DFT results

Q: What does HSE06 on r2SCAN geometries give for an O atom (bonded to 1 In and 2 Ga; 3.37 Å from the defect) at an O vacancy (charge 0; the missing O was bonded to 3 In and 1 Ga; nearest metals In at 1.6 Å, In at 2.2 Å, In at 2.5 Å, Ga at 2.6 Å and Zn at 3.4 Å) in InGaZnO$_{4}$ (amorphous, low density, 4.75 g/cm³) (remark: such values missed their lab check; a learned potential made the glass)?
A: The oxygen-17 quadrupolar coupling C_Q is 4.03 MHz.